silicon carbide (P6_3mc), Si-site Ti at an a-type TED, 4H polytype, Burgers vector 1/3⟨11-20⟩, line along [0001], glide plane (1-100), lowest core structure found, one defect per 10.1 Å of line | HSE06 on r2SCAN geometries (remark: not checked against measurements) | ground-state charge of the core-segregated defect with E_F at the middle of the band gap: 0.00 e | ground-state charge of the defect in bulk material away from the dislocation, E_F at the middle of the band gap: 0.00 e | (0/-1) transition level above the bulk valence band maximum for the defect at the dislocation core: 1.74 eV | Fermi level above the bulk VBM at which the defect in the bulk changes between charge states 0 and -1: 2.99 eV
silicon (Fd-3m), chlorine interstitial at the 90° Shockley partial, Burgers vector 1/6⟨112⟩, line along ⟨110⟩, glide plane (111), core structure: glide set, with the single-period reconstruction, one defect per 15.4 Å of line | HSE06 on r2SCAN geometries (remark: not checked against measurements) | ground-state charge of the core-segregated defect with E_F at the middle of the band gap: 1 e | ground-state charge of the defect in bulk material away from the dislocation, E_F at the middle of the band gap: 1 e | (+1/-1) transition level above the bulk valence band maximum for the defect at the dislocation core: 0.82 eV | Fermi level above the bulk VBM at which the defect in the bulk changes between charge states +1 and 0: 1.10 eV